K$_2$CsHSe$_2$O$_8$ (#8) / vdW-DF-cx (remark: doubtful: the cell and its end members may not have kept one structure) / energy of mixing from Cs3HSe2O8 and K3HSe2O8 in the C2/m structure 10.53 meV/atom
KCs$_2$HSe$_2$O$_8$ (#12) / OFR2 (remark: doubtful: the cell and its end members may not have kept one structure) / energy of mixing from Cs3HSe2O8 and K3HSe2O8 in the C2/m structure 3.855 meV/atom